Computed values

cubic ZnV3 in Pm-3n / vdW-DF3-opt2 / bulk modulus: 177 GPa
monoclinic Zn5Al3P4 in Cm / PET-MAD-S 1.6 (machine-learned potential) (remark: doubtful: it relaxed to a cell whose proportions differ from the given one's by over 8%) / bulk modulus: 71 GPa